{"compound": "In4O4SSe", "space_group": "P-6m2, no. 187", "system": "+0.5% biaxial strain in the (0001) plane", "method": "AM05", "computed bandgap [eV]": 0.00}